lanthanum chromium carbide La₁₂Cr₅C₁₅ (P-62m, hexagonal); r2SCAN; magnetic moment 0.0 μB per atom
sodium americium selenide NaAmSe₂ (R-3m, rhombohedral); r2SCAN+rVV10; magnetic moment 1.5 μB per atom